DFT results

amorphous SiO2 with one OH group to six Si (modelled as Si36O75H6), one NO molecule, at one cell's lowest site, centred 3.14 Å from the nearest atom of the undisturbed glass, closest contact N to H 2.10 Å, at rest
functional: r2SCAN+rVV10
remark: the glass is a bond-switching model; the search can miss sites where the gas takes an electron or reacts
net AIM charge on the molecule: 0.01 e
spin moment on the molecule normalized to the free-molecule value: 0.97
separation of the bonded atoms in the molecule: 1.163 Å
maximum displacement magnitude among the glass matrix atoms: 1.06 Å
strain energy of the glass network: 0.05 eV